- CoMn [P-6m2], (11-20) facet, 6.1 Å thick film: WC (remark: doubtful) DOS near EF (about ±0.2 eV) 1.956 states/eV per atom
- InGaZnO4 [R3m], (11-20) surface, 4.9 Å film: DFT-r2SCAN (remark: doubtful: the cells may differ in a second way, such as a distortion that only some of them made, so their differences needn't come from the stated change) ionization energy 5.9 eV
- AlMg [R-3m], (10-10) facet, 7.0 Å thick film: SevenNet-0 (machine-learned potential) γ_surf 0.6 J/m^2
- ordered Sn0.5Si0.5O2 [P2], In_Sn center (site 2 of 2), site fraction 1/6: DFT-PBE calculated max. energy gap near EF 2.470 eV, calculated ε(lowest unoccupied) − ε(highest occupied) 0.000 eV
- NbTaAsP [Imm2]: PET-MAD-S 1.6 (machine-learned potential) bulk modulus K 163 GPa
- LiC6 [P6/mmm], B substituting for C, 8.33% B: r2SCAN+D3(BJ) DOS near EF (about ±0.4 eV) 0.109 states/eV per atom
- Si3GeSn2 [Imm2], (1 0 0) facet, H-passivated thin film, t = 8.2 Å: DFT-PBEsol nucleus-to-nucleus film thickness excluding hydrogen atoms 6.286 Å, minimum interatomic distance excluding H atoms 2.341 Å
- Mo3S4SeTe [Cm], sheet, 3-layer slab: r2SCAN+D3(BJ) (remark: doubtful) ionization energy 4.4 eV
- ordered AlP0.4As0.6 [R3m], (11-20) facet, 4.0 Å thick film: PBE+D4 calculated direct gap Eg,dir 2.187 eV
- 1T-PtTe2, Te_Pt (q = 0) center, Te-rich limit, 27-atom supercell: PBE+D3(BJ) (remark: doubtful: the cell, or its vacuum, may be too small for this result) E_form 0.7 eV
- CrTiCl6 [C2]: rev-vdW-DF2 average interlayer spacing 5.758 Å
- Ru2NiCu [R-3m]: PET-OMat-S (machine-learned potential) mean atomic volume 13 Å³ per atom
- ordered In0.25Ga0.75Te [P3m1], V_Ga (q = 0) center (site 2 of 3), 32-site supercell: DFT (LDA) (remark: doubtful) total spin magnetic moment of the cell 0.011 μB, largest atomic spin magnetic moment 0.001 μB
- Ga2AlAs3 [P-4m2], neutral As vacancy (site 3 of 3), 24-atom cell: DFT-PBEsol (remark: doubtful) total spin magnetic moment of the cell 0.003 μB, largest atomic spin magnetic moment 0.000 μB
- BiSbSe2Te, P_Te center in a sheet, site fraction 1/7: DFT (LDA) vacuum work function 5.7 eV
- SnSi2CGe2 [Imm2], (100) surface, 5.6 Å film: DFT (LDA) DOS near EF (about ±0.2 eV) 0.313 states/eV per atom
- beta-Ge3N4 [P63/m], neutral N vacancy (site 2 of 2), 28-atom cell, Ge-rich: DFT-PBE E_form 2.2 eV
- Zn3CdS2Se2 [P3m1]: PET-OMat-S+D3(BJ) (machine-learned potential) lowest zone-centre optic mode frequency (negative when imaginary) 35.57 cm^-1
- Sn2GeSe6 [P-31m], sheet, 2 layers: DFT-r2SCAN electron effective mass m* 0.30 m0
- Nb2C [P-3m1], P substituting for C, 1 in 9: DFT-PBEsol (remark: doubtful: it includes the strain energy of another functional's geometry) energy of substitution 0.9 eV
- Mo3WSe4Te4 [P3m1], Bi_Te center (site 1 of 4), site fraction 1/12: PBE+D3(BJ) (remark: doubtful) total spin magnetic moment of the cell 0.068 μB, largest atomic spin magnetic moment 0.009 μB
- SnZnN2 [P-6m2], Sn_i (q = 0) center, 32-atom simulation cell, with respect to the elemental phases: DFT-PBE E_form 4.2 eV
- AlGaInP3 [P3m1], Pb_In center, site fraction 1/4: DFT-PBEsol a-axis lattice constant 3.962 Å, unit-cell parameter c 9.829 Å, mean dopant-site bond length (CN = 4) 2.646 Å, atomic volume change ΔΩ/Ω0 1.647 %
- AlInSc2N4 [C2/m]: DFT-PBE static relative permittivity 47
- CoFeCeGe2 [I-4m2]: MACE-MPA-0 (machine-learned potential) mean atomic volume 16 Å³ per atom
- NiFeB2 [Amm2], (0 1 0) facet, 8.6 Å thick film: DFT-PBEsol net magnetization 0.3 μB/atom
- NaNCO [Cm]: DFT-PBEsol electron effective mass m* 0.66 m0
- MoSeTe [R3m], sheet, 2-layer slab: SevenNet-0+D3(BJ) (machine-learned potential) cleavage energy 0.6 J/m^2
- ordered W0.5Mo0.5Te2 [Pmma], V_Mo (q = 0) center, 24-atom simulation cell, with respect to the elemental phases: optB88-vdW E_form 2.9 eV
- Hf3Ge2 [P4/mbm], Ti substituting for Hf (4-fold site), 1 in 18: DFT-PBEsol energy of substitution 0.2 eV
- WTaS4 [Pm], sheet, 2-layer slab: r2SCAN+D3(BJ) DOS near EF (about ±0.2 eV) 0.379 states/eV per atom
- Pb2Sn2SiGe5 [C2]: DFT-r2SCAN (remark: doubtful: it includes the strain energy of another functional's geometry) ΔHf 0.1 eV atom⁻¹